Calculated properties

With DD-PBE0 on HSE06 geometries, we obtain for H at an interstitial site next to F replacing O in α-quartz SiO2 (space group P3221, trigonal) (charge +1, spin 1/2, about C1 symmetry, nucleus: O with 2 Si at 1.61 to 1.62 Å, 2.27 Å from the atom with the most spin) (remark: this charge is never the stable one) a ¹⁷O Fermi contact term of -16.8 MHz, an A_dip(¹⁷O) (A∥ = A_iso + 2A_dip) of -5.46 MHz, a quadrupolar coupling constant χ of oxygen-17 of -5.45 MHz and a spin density integrated over the atom's Voronoi cell of 0.027 electrons.